* BaScBS₄ (No. 11): r2SCAN formation energy -1.66 eV/atom
* HfRhAu₂ (No. 63): r2SCAN mean Bader basin volume (Hf) 12.4 Å³, mean Bader basin volume (Rh) 17.2 Å³, mean Bader basin volume (Au) 18.9 Å³